AgZnGaAl2 (I4mm, #107), using the MgZnGaAl2 cell parameters / r2SCAN / average DOS within approximately ±0.2 eV of the Fermi level 0.278 states/eV per atom / intraband plasma frequency ωp (isotropic average) 6.239 eV / free-carrier plasma energy in the ab plane 6.843 eV / Drude ħω_p (c-axis component) 4.808 eV / ρ0λ averaged over transport directions 12.87 10⁻¹⁶ Ω m² / basal-plane ρλ 10.93 10⁻¹⁶ Ω m²